First-principles data

Task: estimate the revPBE+D3(BJ) result for Rb4SrMgZn2F12 [I4/mmm] (remark: doubtful: it includes the strain energy of another functional's geometry).
Answer: mixing energy relative to Rb2MgZnF6 and Rb2SrZnF6 in the P4/mmm structure -15.97 meV per atom